Crystal	Symmetry	Functional	Remark	Result
C8H12N2NiO4S	Pmc2_1	r2SCAN+rVV10	-	saturation magnetization 0.096 T
Sc4Cu3Ga	R-3m	DFT-r2SCAN	metallic, and in good metals electrons carry most of the heat	B/G ratio 2.15; longitudinal sound velocity vL 5.38 km s⁻¹; speed of sound (transverse waves) 2.88 km s⁻¹; average speed of sound 3.22 km s⁻¹; ΘD 370 K; κ_min 0.92 W/(m K)
In3Ga2Sn3	Immm	DFT-r2SCAN	-	absorption cross section per unit volume of a small sphere in water from 400 to 700 nm 3.6 μm²/μm³; absorption cross section per unit volume of a small sphere in water from 700 to 1350 nm 1.1 μm²/μm³
ThNi2Zn	R-3m	DFT-r2SCAN	-	plasma frequency ωp 4.49 eV; r.m.s. Fermi speed 5.27 ×10⁵ m/s; electrical resistivity times electron MFP 14.0 ×10⁻¹⁶ Ω m²; ħω_p,min 3.65 eV; plasma frequency along the direction where it is highest 4.86 eV; ρλ along the most favorable axis 12.0 ×10⁻¹⁶ Ω m²